First-principles data

r²SCAN+rVV10 gives an Al atom (bonded to 2 C, and to F of the surface) of intact adsorbed AlMe3 on fluorinated monoclinic HfO2(-111) with a surface F density of 18.3 × 10¹⁴ cm⁻² (coverage 0.76 per nm²) (remark: the surface is metastable, as it has a lower form; partly dissociated, with a bond stretched by over 18%; at best metastable, as a reacted form is lower; a bond of the surface opens) an Al-C bond distance of 1.93 angstrom, an Al(adsorbate)-F(surface) bond distance of 1.82 angstrom and a z coordinate relative to the highest non-hydrogen atom of the slab without adsorbate of 1.6 angstrom.